## amorphous In-Ga-Zn-O (In:Ga:Zn = 1:2:1), 12 O atoms (those within 4 Å of the defect) at an O vacancy (charge +2; the missing O was bonded to 1 In and 2 Ga; nearest metals Ga at 2.1 Å, Ga at 2.3 Å, In at 3.2 Å, In at 3.4 Å and Ga at 3.5 Å)
r2SCAN results
remark: not checked against measurements; a learned potential made the glass; the structure isn't a minimum in HSE06; includes a lasting rearrangement of the glass; without the cell's charged background, about 0.2 eV higher per unit of positive charge
average initial-state O 1s core-level binding energy shift relative to the same atoms in the defect-free structure: 0.19 eV

## amorphous In-Ga-Zn-O (In:Ga:Zn = 3:2:1), 13 O atoms (those within 4 Å of the defect) at an O vacancy holding one H (charge +1; as H on metal; the missing O was bonded to 1 In, 1 Ga and 1 Zn; nearest metals Ga at 1.7 Å, In at 2.0 Å, Zn at 3.2 Å, Ga at 3.2 Å and In at 3.7 Å)
r2SCAN results
remark: not checked against measurements; a learned potential made the glass; includes a lasting rearrangement of the glass; without the cell's charged background, about 0.2 eV higher per unit of positive charge
average initial-state O 1s core-level binding energy shift relative to the same atoms in the defect-free structure: 0.07 eV

## amorphous In-Ga-O with In:Ga = 1:5, 19 O atoms (those within 4 Å of the defect) at an O vacancy with one H 3.2 Å away (charge -1; as H on metal; the missing O was bonded to 3 Ga; the metals nearest to the vacant site are Ga at 1.6 Å, In at 1.8 Å, Ga at 2.1 Å, Ga at 3.1 Å and Ga at 3.4 Å)
r2SCAN results
remark: not checked against measurements; a learned potential made the glass; metals trap two of the electrons, and in HSE06 such forms are almost never as stable as charge +1; without the cell's charged background, about 0.2 eV higher per unit of positive charge
average initial-state O 1s core-level binding energy shift relative to the same atoms in the defect-free structure: -0.12 eV

## amorphous In-Ga-Zn oxide (In:Ga:Zn = 1:1:2), 15 non-hydroxyl O atoms (those within 4 Å of the defect) at interstitial H (charge +1; as a hydroxyl; nearest metals Zn at 2.3 Å, Zn at 2.4 Å, Ga at 2.8 Å, Zn at 3.1 Å and Ga at 3.2 Å)
r2SCAN results
remark: not checked against measurements; a learned potential made the glass; without the cell's charged background, about 0.2 eV higher per unit of positive charge
average initial-state O 1s core-level binding energy shift relative to the same atoms in the defect-free structure: 0.16 eV

## amorphous Ga-Zn oxide (Ga:Zn = 1:2), 13 O atoms (those within 4 Å of the defect) at an O vacancy holding one H (charge -1; as H on metal; the missing O was bonded to 4 Zn; nearest metals Zn at 1.7 Å, Zn at 2.0 Å, Zn at 2.3 Å, Zn at 2.7 Å and Zn at 3.3 Å)
r2SCAN results
remark: not checked against measurements; a learned potential made the glass; it may ionize in a larger cell; metals trap two of the electrons, and in HSE06 such forms are almost never as stable as charge +1; includes a lasting rearrangement of the glass; without the cell's charged background, about 0.2 eV higher per unit of positive charge
average initial-state O 1s core-level binding energy shift relative to the same atoms in the defect-free structure: -0.14 eV

## non-crystalline In2O3, 10 non-hydroxyl O atoms (those within 4 Å of the defect) at interstitial H (charge +1; as a hydroxyl; nearest metals In at 2.6 Å, In at 2.7 Å, In at 2.8 Å, In at 2.9 Å and In at 2.9 Å)
r2SCAN results
remark: not checked against measurements; a learned potential made the glass; without the cell's charged background, about 0.2 eV higher per unit of positive charge
average initial-state O 1s core-level binding energy shift relative to the same atoms in the defect-free structure: 0.13 eV

## amorphous In-Zn-O with In:Zn = 2:1, 12 O atoms (those within 4 Å of the defect) at an O vacancy holding one H (charge -1; as H on metal; the missing O was bonded to 4 In; nearest metals In at 1.7 Å, In at 2.4 Å, In at 2.5 Å, In at 2.5 Å and Zn at 2.8 Å)
r2SCAN results
remark: not checked against measurements; a learned potential made the glass; it may ionize in a larger cell; metals trap two of the electrons, and in HSE06 such forms are almost never as stable as charge +1; includes a lasting rearrangement of the glass; without the cell's charged background, about 0.2 eV higher per unit of positive charge
average initial-state O 1s core-level binding energy shift relative to the same atoms in the defect-free structure: 0.13 eV

## amorphous In-Zn oxide (In:Zn = 1:5), 13 O atoms (those within 4 Å of the defect) at an O vacancy (charge +2; the missing O was bonded to 2 In and 2 Zn; nearest metals Zn at 2.0 Å, In at 2.4 Å, Zn at 2.6 Å, In at 2.9 Å and Zn at 3.3 Å)
r2SCAN results
remark: not checked against measurements; a learned potential made the glass; without the cell's charged background, about 0.2 eV higher per unit of positive charge
average initial-state O 1s core-level binding energy shift relative to the same atoms in the defect-free structure: 0.25 eV

## amorphous Ga-Zn-O with Ga:Zn = 1:5, 10 O atoms (those within 4 Å of the defect) at an O vacancy (charge +2; the missing O was bonded to 2 Ga and 1 Zn; nearest metals Zn at 2.3 Å, Ga at 2.9 Å, Ga at 2.9 Å, Zn at 3.0 Å and Zn at 3.2 Å)
r2SCAN results
remark: not checked against measurements; a learned potential made the glass; includes a lasting rearrangement of the glass; without the cell's charged background, about 0.2 eV higher per unit of positive charge
average initial-state O 1s core-level binding energy shift relative to the same atoms in the defect-free structure: 0.16 eV

## a-InGaZnO4 (cooling rate 3 K/ps), 14 O atoms (those within 4 Å of the defect) at an O vacancy holding one H (charge -1; as H on metal; the missing O was bonded to 2 In and 2 Zn; nearest metals In at 1.7 Å, Zn at 1.9 Å, In at 2.1 Å, Zn at 2.4 Å and Ga at 3.4 Å)
r2SCAN results
remark: not checked against measurements; a learned potential made the glass; it may ionize in a larger cell; metals trap two of the electrons, and in HSE06 such forms are almost never as stable as charge +1; without the cell's charged background, about 0.2 eV higher per unit of positive charge
average initial-state O 1s core-level binding energy shift relative to the same atoms in the defect-free structure: -0.02 eV

## amorphous In-Ga-Zn-O (In:Ga:Zn = 1:3:2), 14 O atoms (those within 4 Å of the defect) at an O vacancy (charge 0; the missing O was bonded to 2 Ga and 1 Zn; nearest metals Ga at 1.5 Å, Ga at 1.6 Å, Zn at 1.9 Å, Ga at 3.5 Å and Zn at 3.5 Å)
r2SCAN results
remark: not checked against measurements; a learned potential made the glass
average initial-state O 1s core-level binding energy shift relative to the same atoms in the defect-free structure: 0.00 eV

## amorphous In-Ga-Zn-O (In:Ga:Zn = 5:1:6), 90 O atoms, melt-quench model no. 5, without defects
r2SCAN results
remark: not checked against measurements; a learned potential made the glass
average initial-state O 1s XPS chemical shift from the overall mean binding energy for the 4 atoms coordinated to 2 In, 1 Ga and 1 Zn: 0.11 eV
initial-state O 1s BE shift vs. the overall O mean, averaged over the 9 atoms with 2 In and 1 Zn nearest neighbors: -0.25 eV
initial-state O 1s BE shift vs. the overall O mean, averaged over the 20 atoms with 2 In and 2 Zn nearest neighbors: -0.04 eV
initial-state O 1s core-electron binding energy (CEBE) relative to the mean of all O atoms, averaged across the 5 with bonds to 3 In: -0.48 eV
initial-state O 1s BE shift vs. the overall O mean, averaged over the 14 atoms with 3 In and 1 Zn nearest neighbors: 0.08 eV
average initial-state O 1s XPS chemical shift from the overall mean binding energy for the 4 atoms coordinated to 1 In, 1 Ga and 1 Zn: 0.21 eV

## SiO2 on 3C-SiC(001), model's 72 O atoms bonded to two Si in the amorphous SiO2 in a stack
PBEsol on HSE06 geometries results
remark: atoms' shifts narrowly missed their lab check; one small model of the interface
mean initial-state O 1s core-level shift (CLS), referenced to the average BE inside the a-SiO2: -0.01 eV
minimum O 1s binding energy shift without final-state screening, measured from the average line inside the amorphous SiO2: -0.29 eV
highest initial-state O 1s binding energy shift with respect to the average inside the a-SiO2: 0.41 eV

## amorphous In-Ga-Zn-O (In:Ga:Zn = 4:1:1), 12 O atoms (those within 4 Å of the defect) at an O vacancy (charge +2; the missing O was bonded to 3 In and 1 Ga; nearest metals Ga at 2.3 Å, In at 2.6 Å, In at 2.6 Å, In at 2.6 Å and Zn at 2.7 Å)
r2SCAN results
remark: not checked against measurements; a learned potential made the glass; without the cell's charged background, about 0.2 eV higher per unit of positive charge
average initial-state O 1s core-level binding energy shift relative to the same atoms in the defect-free structure: 0.22 eV

## amorphous In-Zn-O with In:Zn = 1:2, 11 non-hydroxyl O atoms (those within 4 Å of the defect) at interstitial H (charge +1; as a hydroxyl; nearest metals In at 2.5 Å, In at 2.5 Å, In at 2.6 Å, In at 2.7 Å and In at 3.5 Å)
r2SCAN results
remark: not checked against measurements; a learned potential made the glass; includes a lasting rearrangement of the glass; without the cell's charged background, about 0.2 eV higher per unit of positive charge
average initial-state O 1s core-level binding energy shift relative to the same atoms in the defect-free structure: 0.08 eV

## amorphous Ga-Zn-O with Ga:Zn = 1:1, 12 O atoms (those within 4 Å of the defect) at an O vacancy (charge 0; the missing O was bonded to 1 Ga and 3 Zn; nearest metals Zn at 1.4 Å, Zn at 1.8 Å, Zn at 2.1 Å, Ga at 2.2 Å and Ga at 3.5 Å)
r2SCAN results
remark: not checked against measurements; a learned potential made the glass
average initial-state O 1s core-level binding energy shift relative to the same atoms in the defect-free structure: 0.12 eV

## amorphous In-Zn-O with In:Zn = 1:3, 15 O atoms (those within 4 Å of the defect) at an O vacancy holding one H (charge -1; as H on metal; the missing O was bonded to 1 In and 3 Zn; nearest metals Zn at 1.9 Å, Zn at 2.0 Å, Zn at 2.1 Å, In at 2.2 Å and Zn at 3.1 Å)
r2SCAN results
remark: not checked against measurements; a learned potential made the glass; it may ionize in a larger cell; metals trap two of the electrons, and in HSE06 such forms are almost never as stable as charge +1; without the cell's charged background, about 0.2 eV higher per unit of positive charge
average initial-state O 1s core-level binding energy shift relative to the same atoms in the defect-free structure: -0.07 eV

## amorphous In-Ga-Zn-O (In:Ga:Zn = 2:1:2), 12 O atoms (those within 4 Å of the defect) at an O vacancy holding one H (charge +1; as H on metal; the missing O was bonded to 1 In, 1 Ga and 1 Zn; nearest metals Ga at 1.7 Å, In at 2.3 Å, Zn at 2.4 Å, In at 3.3 Å and Zn at 3.3 Å)
r2SCAN results
remark: not checked against measurements; a learned potential made the glass; without the cell's charged background, about 0.2 eV higher per unit of positive charge
average initial-state O 1s core-level binding energy shift relative to the same atoms in the defect-free structure: 0.01 eV

## amorphous In-Ga-Zn-O (In:Ga:Zn = 2:3:1), 12 O atoms (those within 4 Å of the defect) at an O vacancy (charge 0; the missing O was bonded to 1 In and 2 Ga; nearest metals Ga at 1.7 Å, Ga at 1.8 Å, In at 2.6 Å, In at 3.2 Å and Zn at 3.5 Å)
r2SCAN results
remark: not checked against measurements; a learned potential made the glass
average initial-state O 1s core-level binding energy shift relative to the same atoms in the defect-free structure: -0.03 eV

## amorphous Ga2O3, 18 O atoms (those within 4 Å of the defect) at an O vacancy holding two H (charge 0; as two H on metals; the missing O was bonded to 3 Ga; nearest metals Ga at 1.8 Å, Ga at 1.9 Å, Ga at 2.0 Å, Ga at 2.8 Å and Ga at 3.2 Å)
r2SCAN results
remark: not checked against measurements; a learned potential made the glass
average initial-state O 1s core-level binding energy shift relative to the same atoms in the defect-free structure: 0.03 eV

## amorphous In-Ga-Zn-O (In:Ga:Zn = 5:1:3), 11 non-hydroxyl O atoms (those within 4 Å of the defect) at interstitial H (charge -1; as a hydroxyl; nearest metals Zn at 2.3 Å, In at 2.6 Å, Ga at 2.8 Å, In at 2.9 Å and Zn at 3.0 Å)
r2SCAN results
remark: not checked against measurements; a learned potential made the glass; it may ionize in a larger cell; metals trap two of the electrons, and in HSE06 such forms are almost never as stable as charge +1; without the cell's charged background, about 0.2 eV higher per unit of positive charge
average initial-state O 1s core-level binding energy shift relative to the same atoms in the defect-free structure: -0.13 eV

## amorphous Ga-Zn oxide (Ga:Zn = 2:1), 12 O atoms (those within 4 Å of the defect) at an O vacancy (charge +2; the missing O was bonded to 2 Ga and 2 Zn; nearest metals Ga at 2.1 Å, Zn at 2.2 Å, Ga at 2.4 Å, Ga at 3.5 Å and Zn at 3.5 Å)
r2SCAN results
remark: not checked against measurements; a learned potential made the glass; includes a lasting rearrangement of the glass; without the cell's charged background, about 0.2 eV higher per unit of positive charge
average initial-state O 1s core-level binding energy shift relative to the same atoms in the defect-free structure: 0.14 eV

## amorphous Al2O3 on amorphous InGaZnO4, model's 50 O atoms bonded to three Al in the amorphous Al2O3 in a stack
PBEsol on HSE06 geometries results
remark: atoms' shifts narrowly missed their lab check; one small model of the interface
mean initial-state O 1s core-level shift (CLS), referenced to the average BE inside the a-Al2O3: 0.04 eV
minimum O 1s binding energy shift without final-state screening, measured from the average line inside the amorphous Al2O3: -1.01 eV
highest initial-state O 1s binding energy shift with respect to the average inside the a-Al2O3: 0.80 eV

## amorphous In-Ga-O with In:Ga = 2:1, 13 O atoms (those within 4 Å of the defect) at interstitial H (charge -1; as H on metal; nearest metals In at 1.8 Å, In at 1.8 Å, Ga at 3.0 Å, Ga at 3.1 Å and In at 3.3 Å)
r2SCAN results
remark: not checked against measurements; a learned potential made the glass; usually not the lowest form at this charge; without the cell's charged background, about 0.2 eV higher per unit of positive charge
average initial-state O 1s core-level binding energy shift relative to the same atoms in the defect-free structure: -0.07 eV

## amorphous In-Zn-O with In:Zn = 5:1, 17 O atoms (those within 4 Å of the defect) at an O vacancy with one H 2.8 Å away (charge -1; as H on metal; the missing O was bonded to 2 In and 1 Zn; the metals nearest to the vacant site are In at 1.8 Å, Zn at 1.9 Å, In at 2.5 Å, Zn at 2.7 Å and In at 3.6 Å)
r2SCAN results
remark: not checked against measurements; a learned potential made the glass; it may ionize in a larger cell; metals trap two of the electrons, and in HSE06 such forms are almost never as stable as charge +1; without the cell's charged background, about 0.2 eV higher per unit of positive charge
average initial-state O 1s core-level binding energy shift relative to the same atoms in the defect-free structure: -0.02 eV

## amorphous In-Ga-Zn-O (In:Ga:Zn = 10:1:1), 13 non-hydroxyl O atoms (those within 4 Å of the defect) at interstitial H (charge -1; as a hydroxyl; nearest metals Ga at 2.7 Å, Zn at 2.7 Å, In at 2.8 Å, In at 3.0 Å and In at 3.2 Å)
r2SCAN results
remark: not checked against measurements; a learned potential made the glass; it may ionize in a larger cell; metals trap two of the electrons, and in HSE06 such forms are almost never as stable as charge +1; includes a lasting rearrangement of the glass; without the cell's charged background, about 0.2 eV higher per unit of positive charge
average initial-state O 1s core-level binding energy shift relative to the same atoms in the defect-free structure: -0.05 eV

## orthorhombic HfO2(100) on amorphous Al2O3, model's 57 O atoms bonded to three Al in the amorphous Al2O3 in a stack
PBEsol on HSE06 geometries results
remark: atoms' shifts narrowly missed their lab check; one small model of the interface
mean initial-state O 1s core-level shift (CLS), referenced to the average BE inside the a-Al2O3: 0.07 eV
minimum O 1s binding energy shift without final-state screening, measured from the average line inside the amorphous Al2O3: -0.73 eV
highest initial-state O 1s binding energy shift with respect to the average inside the a-Al2O3: 1.01 eV

## HfO2/SiO2 on s-Si0.5Ge0.5(001) (pseudomorphic to Si), model's 6 O atoms bonded to one Hf and one Si in the amorphous SiO2 on the channel's upper face in a stack
PBEsol on HSE06 geometries results
remark: atoms' shifts narrowly missed their lab check; one small model of the interface; the alloy is an ordered stand-in
site-averaged O 1s core-level binding-energy shift (initial-state approximation, referenced to the mean inside the amorphous SiO2 layer on the upper face of the channel): -0.52 eV
lowest O 1s binding energy shift in the initial-state approximation with respect to the average line position within the amorphous SiO2 on top of the channel: -0.96 eV
highest O 1s binding-energy shift in the initial-state approximation, referenced to the average inside the amorphous SiO2 on top of the channel: -0.15 eV